When GeH3Cl in Cmc21 (+2% biaxial strain in the (001) plane, other dimensions held) is calculated with DFT (LDA) (remark: doubtful), the directionally averaged hole effective mass (harmonic mean) is 1.616 m0.